D022-TiGa3 (I4/mmm), (110) top surface, current in that plane and perpendicular to [1-11], single crystal with fully diffuse surfaces by r2SCAN + a Boltzmann size-effect model (remark: not checked against measurements; its bulk resistivity comes from a calculation that missed its lab check) => square-wire resistivity at 295 K (5 nm wide) 37.1 μΩ cm, square-wire resistivity at 295 K (10 nm wide) 24.3 μΩ cm, square-wire resistivity at 295 K (20 nm wide) 17.8 μΩ cm
SnP (I4mm), (110) top surface, current along [1-11], single crystal with fully diffuse surfaces by r2SCAN + a Boltzmann size-effect model (remark: not checked against measurements; its bulk resistivity comes from a calculation that missed its lab check) => square-wire resistivity at 295 K (5 nm wide) 142 μΩ cm, square-wire resistivity at 295 K (10 nm wide) 85.4 μΩ cm, square-wire resistivity at 295 K (20 nm wide) 57.2 μΩ cm
delta-Pd2Al3 (P-3m1), averaged over orientations, single crystal with fully diffuse surfaces by r2SCAN + a Boltzmann size-effect model (remark: not checked against measurements; its bulk resistivity comes from a calculation that missed its lab check) => square-wire resistivity at 295 K (5 nm wide) 36.8 μΩ cm, square-wire resistivity at 295 K (10 nm wide) 21.7 μΩ cm, square-wire resistivity at 295 K (20 nm wide) 13.9 μΩ cm, square-wire resistivity at 295 K (50 nm wide) 9.20 μΩ cm
YMgCu4 (F-43m), grain-boundary-free, perfectly rough surfaces (p = 0), orientationally averaged by r2SCAN with spin–orbit coupling + a Boltzmann size-effect model (remark: not checked against measurements; its bulk resistivity comes from a calculation that missed its lab check) => square-wire resistivity at 295 K (5 nm wide) 40.2 μΩ cm, square-wire resistivity at 295 K (10 nm wide) 26.5 μΩ cm, square-wire resistivity at 295 K (20 nm wide) 19.6 μΩ cm, square-wire resistivity at 295 K (50 nm wide) 15.7 μΩ cm
Ta2N (P-3m1), (10-10)-oriented single crystal, current in the (10-10) plane at 90° to [-12-10], completely diffuse boundary scattering at the surfaces by r2SCAN + a Boltzmann size-effect model (remark: not checked against measurements; its bulk resistivity comes from a calculation that missed its lab check) => square-wire resistivity at 295 K (5 nm wide) 27.1 μΩ cm, square-wire resistivity at 295 K (10 nm wide) 19.4 μΩ cm, square-wire resistivity at 295 K (20 nm wide) 15.8 μΩ cm
η2-CuAl (C2/m), averaged over orientations, single crystal with fully diffuse surfaces by PBEsol + a Boltzmann size-effect model (remark: not checked against measurements; its bulk resistivity comes from a calculation that missed its lab check) => square-wire resistivity at 295 K (5 nm wide) 29.8 μΩ cm, square-wire resistivity at 295 K (10 nm wide) 17.3 μΩ cm, square-wire resistivity at 295 K (20 nm wide) 11.0 μΩ cm, square-wire resistivity at 295 K (50 nm wide) 7.11 μΩ cm
β1-NiZn (P4/mmm), (001) single crystal, transport along [100], fully diffuse surface scattering (p = 0) by r2SCAN + a Boltzmann size-effect model (remark: not checked against measurements; its bulk resistivity comes from a calculation that missed its lab check) => square-wire resistivity at 295 K (5 nm wide) 43.7 μΩ cm, square-wire resistivity at 295 K (10 nm wide) 24.4 μΩ cm, square-wire resistivity at 295 K (20 nm wide) 14.5 μΩ cm
Mg2Ni3Si Laves phase, (10-11) single crystal, transport along [01-1-1], fully diffuse surface scattering (p = 0) by r2SCAN + a Boltzmann size-effect model (remark: not checked against measurements; its bulk resistivity comes from a calculation that missed its lab check) => square-wire resistivity at 295 K (5 nm wide) 33.5 μΩ cm, square-wire resistivity at 295 K (10 nm wide) 23.3 μΩ cm, square-wire resistivity at 295 K (20 nm wide) 18.1 μΩ cm